Simulation summary

Formula  System  Functional  Remark  Result
the reaction cyclo[C(CHCHO)CHCHCHCH]* → cyclo[C(CHCO)CHCHCHCH]* + H* on Rh(100)  -  harmonic transition-state theory on rev-vdW-DF2  this method missed its lab check on barriers  log10 of the forward rate constant in s⁻¹ (200 °C) 8.3; log10 of the forward rate constant in s⁻¹ (300 °C) 9.2; log10 of the forward rate constant in s⁻¹ (400 °C) 9.8; log10 of the backward rate constant in s⁻¹ (300 °C, per site at unit coverages) 7.4; log10 of the reaction probability per collision from the gas (300 °C) 0.0
reaction Zr(CH3)(Cp)* → Zr(Cp)* + CH3* on Al-terminated D023-ZrAl3(110)  -  harmonic transition-state theory on r2SCAN+rVV10//rev-vdW-DF2  the same calculation in rev-vdW-DF2 missed its lab check on barriers  log10 of the forward rate constant in s⁻¹ (200 °C) 7.3; log10 of the forward rate constant in s⁻¹ (300 °C) 8.4; log10 of the forward rate constant in s⁻¹ (400 °C) 9.2; log10 of the backward rate constant in s⁻¹ (300 °C, per site at unit coverages) 7.2
the reaction H2O* + Cl* → HCl* + OH* on Al/Ru-terminated RuAl(110)  -  harmonic transition-state theory on optB88-vdW//rev-vdW-DF2  the same calculation in rev-vdW-DF2 missed its lab check on barriers  log10 of the forward rate constant in s⁻¹ (200 °C, per site at unit coverages) 4.3; log10 of the forward rate constant in s⁻¹ (300 °C, per site at unit coverages) 5.8; log10 of the forward rate constant in s⁻¹ (400 °C, per site at unit coverages) 6.8; log10 of the backward rate constant in s⁻¹ (300 °C, per site at unit coverages) 10.8
the reaction Hf(NH)Cl4* → Hf(HCl)NCl3* on Hf/N-terminated HfN(100)  -  harmonic transition-state theory on r2SCAN+rVV10//rev-vdW-DF2  the same calculation in rev-vdW-DF2 missed its lab check on barriers; a lower path, on which other bonds change too, may exist; only an estimate, as no saddle converged  log10 of the forward rate constant in s⁻¹ (200 °C) -27.0; log10 of the forward rate constant in s⁻¹ (300 °C) -19.7; log10 of the forward rate constant in s⁻¹ (400 °C) -14.5; log10 of the backward rate constant in s⁻¹ (300 °C) 0.5
CH3C(CH2)OH* dissociation to CH3C(CH)OH* + H* at the (100) surface of iridium  -  harmonic transition-state theory on optB88-vdW//rev-vdW-DF2  the same calculation in rev-vdW-DF2 missed its lab check on barriers  log10 of the forward rate constant in s⁻¹ (200 °C) 9.6; log10 of the forward rate constant in s⁻¹ (300 °C) 10.2; log10 of the forward rate constant in s⁻¹ (400 °C) 10.6; log10 of the backward rate constant in s⁻¹ (300 °C, per site at unit coverages) 7.2; log10 of the reaction probability per collision from the gas (300 °C) 0.0
reaction Ni(Me-amd)2* + H* → Ni(Me-amd)* + HMe-amd* on Ni(111)  HMe-amd: N,N'-dimethylacetamidine, Me-amd: N,N'-dimethylacetamidinate  harmonic transition-state theory on RPBE//rev-vdW-DF2  the saddle is only one stage's, and another may be higher; DFT didn't follow the whole path  log10 of the forward rate constant in s⁻¹ (200 °C, per site at unit coverages) 4.5; log10 of the forward rate constant in s⁻¹ (300 °C, per site at unit coverages) 6.5; log10 of the forward rate constant in s⁻¹ (400 °C, per site at unit coverages) 7.9; log10 of the backward rate constant in s⁻¹ (300 °C, per site at unit coverages) 4.1
reaction H2* → 2 H* on Al-terminated Al3Ta(110) precovered with 8.6 CH3 per nm²  lateral cell area: 1.4 nm²  harmonic transition-state theory on r2SCAN+rVV10//rev-vdW-DF2  the same calculation in rev-vdW-DF2 missed its lab check on clean surfaces' barriers; the layer has a lower arrangement that the search missed; the saddle is mainly another motion than the bond's breaking  log10 of the forward rate constant in s⁻¹ (200 °C) 3.2; log10 of the forward rate constant in s⁻¹ (300 °C) 4.4; log10 of the forward rate constant in s⁻¹ (400 °C) 5.3; log10 of the reaction probability per collision from the gas (300 °C, if the layer doesn't block it) -7.4
the reaction H2O2* + Cl* → OOH* + HCl* on Co(0001)  -  harmonic transition-state theory on RPBE//rev-vdW-DF2  only an estimate, as no saddle converged; a reactant or product has no intact minimum  log10 of the forward rate constant in s⁻¹ (200 °C, per site at unit coverages) -1.8; log10 of the forward rate constant in s⁻¹ (300 °C, per site at unit coverages) 0.8; log10 of the forward rate constant in s⁻¹ (400 °C, per site at unit coverages) 2.6
NiSi(010) surface step CH3CH(CH2)NCHCH(ad) → CH3C(CH2)NCHCH(ad) + H(ad) (Ni/Si-terminated, cell edges b < a < c)  -  harmonic transition-state theory on RPBE//rev-vdW-DF2  -  log10 of the forward rate constant in s⁻¹ (200 °C) 4.2; log10 of the forward rate constant in s⁻¹ (300 °C) 5.8; log10 of the forward rate constant in s⁻¹ (400 °C) 6.9; log10 of the backward rate constant in s⁻¹ (300 °C, per site at unit coverages) 6.4
decomposition of the NiN adsorbate to Ni and N adatoms on aluminum-terminated NiAl(100)  -  harmonic transition-state theory on r2SCAN+rVV10//rev-vdW-DF2  the same calculation in rev-vdW-DF2 missed its lab check on barriers  log10 of the forward rate constant in s⁻¹ (200 °C) 10.5; log10 of the forward rate constant in s⁻¹ (300 °C) 10.9; log10 of the forward rate constant in s⁻¹ (400 °C) 11.2; log10 of the backward rate constant in s⁻¹ (300 °C, per site at unit coverages) 2.2
CH3NC(CH3)NCH(ads) → CH3CNCH(ads) + CH3N(ads) on mixed-terminated (Co/Si) CoSi2(110)  -  harmonic transition-state theory on rev-vdW-DF2  this method missed its lab check on barriers  log10 of the forward rate constant in s⁻¹ (200 °C) 4.4; log10 of the forward rate constant in s⁻¹ (300 °C) 5.9; log10 of the forward rate constant in s⁻¹ (400 °C) 6.9; log10 of the backward rate constant in s⁻¹ (300 °C, per site at unit coverages) 2.4
reaction Cu(cyclo[CCHCHCHCH])(P(CH3)3)* → Cu(P(CH3)3)* + cyclo[CCHCHCHCH]* on Al-terminated θ-CuAl2(001)  -  harmonic transition-state theory on RPBE//rev-vdW-DF2  no saddle, as the path falls straight to the products  log10 of the forward rate constant in s⁻¹ (200 °C) 10.7; log10 of the forward rate constant in s⁻¹ (300 °C) 10.9; log10 of the forward rate constant in s⁻¹ (400 °C) 11.1; log10 of the backward rate constant in s⁻¹ (300 °C, per site at unit coverages) 3.5